compound  symmetry  case  theory  result
zirconium diselenide (ZrSe2)  R3m  fixed MoSe2 cell  LDA  density of states within about 0.2 eV of the Fermi level 0.665 states/eV per atom; mean Fermi velocity 2.907 10⁵ m/s
Ba2GaAl  R3m  -  PBEsol  density of states within about 0.2 eV of the Fermi level 0.708 states/eV per atom; mean Fermi velocity 2.456 10⁵ m/s; shear modulus (Hill average) 9.45 GPa; Young's modulus (Hill average) 24.24 GPa; elastic constant C11 55.98 GPa; elastic constant C12 13.15 GPa
CuIr2  P-3m1  -  optB88-vdW  density of states within about 0.2 eV of the Fermi level 0.742 states/eV per atom; mean Fermi velocity 5.597 10⁵ m/s
Ti2Pt2Cu2InAl  P-4m2  -  HSE06  density of states within about 0.2 eV of the Fermi level 0.232 states/eV per atom
ruthenium monoboride (RuB)  Immm  -  r2SCAN  density of states within about 0.2 eV of the Fermi level 0.293 states/eV per atom; mean Fermi velocity 6.523 10⁵ m/s; Drude plasma energy (mean over directions) 5.894 eV; resistivity times mean free path, ρλ (mean over directions) 9.920 10⁻¹⁶ Ω m²; energy relative to the P-6m2 structure 0.31 meV/atom
CuPt3  Pmmm  -  HSE06  density of states within about 0.2 eV of the Fermi level 0.783 states/eV per atom; mean Fermi velocity 5.501 10⁵ m/s
Sr2IrCu  R3m  -  LDA  density of states within about 0.2 eV of the Fermi level 0.549 states/eV per atom; mean Fermi velocity 2.364 10⁵ m/s
NbTa3  P42/mmc  on the lattice of NbW3  r2SCAN+SOC  density of states within about 0.2 eV of the Fermi level 1.038 states/eV per atom
Ca2CuO2F2  I4/mmm  -  HSE06  density of states within about 0.2 eV of the Fermi level 0.084 states/eV per atom
MoCo4Al3  P4/mmm  -  r2SCAN  density of states within about 0.2 eV of the Fermi level 0.342 states/eV per atom; spin polarisation near the Fermi level 76.10 %; largest spin moment on one atom 0.915 μB
SrCaZn2Si2  P-3m1  -  MS2  density of states within about 0.2 eV of the Fermi level 0.202 states/eV per atom
Hf2TiSe3Te3  P3m1  at p = 0.5 GPa  rev-vdW-DF2  density of states within about 0.2 eV of the Fermi level 0.285 states/eV per atom